crystal; space group; system; theory; remark; result
LiS8; Cm; at 3 GPa; PET-MAD-S 1.6 (machine-learned potential); -; volume 20.5 Å³ per atom
Mn4IrRhSi2 (manganese iridium rhodium silicide); P-4m2; -; PET-OMat-S (machine-learned potential); -; lowest optical phonon at the zone centre (negative if imaginary) 114.7 cm⁻¹
ReMoSe4; Cmm2; -; r2SCAN+rVV10; -; density of states within about 0.2 eV of the Fermi level 0.458 states/eV per atom
Gd2Li2In; P4/mbm; -; PBEsol; -; "density 6.338 g/cm³; mean distance to the nearest neighbour 2.764 Å; lattice constant a 6.941 Å; lattice constant c 4.821 Å; mean distance from the Li site to its first shell of neighbours 2.526 Å"
Ta3Si4Ge2; C2; -; r²SCAN; -; density of states within about 0.2 eV of the Fermi level 0.343 states/eV per atom
SrCa3Au4; P3m1; -; PBEsol; -; "elastic constant C33 18.97 GPa; elastic constant C44 9.98 GPa; Poisson's ratio (Hill average) 0.363; longitudinal speed of sound in a polycrystal 2.407 km/s; transverse speed of sound in a polycrystal 1.116 km/s; elastic Debye temperature 121.7 K"
Ag2CoSnS4 (silver cobalt tin sulfide); I-4; -; HSE06; -; calculated band gap 2.04 eV
intermetallic Fe3Pd5; Cmmm; no spin; LDA; doubtful: it includes the strain energy of another functional's geometry; energy relative to the ferromagnetic start 524.2 meV per Fe atom
YPt2B2C; I4/mmm; -; HSE06; -; "density of states within about 0.2 eV of the Fermi level 0.283 states/eV per atom; shear modulus (Hill average) 99.21 GPa; Young's modulus (Hill average) 258.8 GPa; elastic constant C11 337.3 GPa; elastic constant C12 184.8 GPa; elastic constant C13 131.2 GPa"
La5V2O12 (lanthanum vanadium oxide); C2/m; spins ferromagnetic; mBEEF; -; largest spin moment on one atom 0.574 μB
WNb2S4Se2; P-6m2; -; r2SCAN+D3(BJ); -; "density 5.994 g/cm³; mean distance to the nearest neighbour 2.489 Å; lattice constant a 3.321 Å; lattice constant c 19.02 Å; mean distance from the Nb site to its 6 nearest neighbours 2.468 Å"
CoFeBi2O8 (cobalt iron bismuth oxide); Cmmm; at 1.5 GPa; r²SCAN; -; "density of states within about 0.4 eV of the Fermi level 0.205 states/eV per atom; spin polarisation near the Fermi level -11.60 %; largest spin moment on one atom 2.203 μB"